CdCoO₂ (R3̄m), +3.6% biaxial strain in the (0001) plane
functional: DFT-PBEsol
net magnetization: 0.76 μ_B/atom

Sr₂Ni₇Cd₃O₁₄ (C2/m)
functional: DFT-r2SCAN
net magnetization: 0.00 μ_B/atom

CoCu (C2/m)
functional: DFT (LDA)
net magnetization: 0.81 μ_B/atom

InVSi₂S₂ (P4mm)
functional: DFT-PBEsol
net magnetization: 0.11 μ_B/atom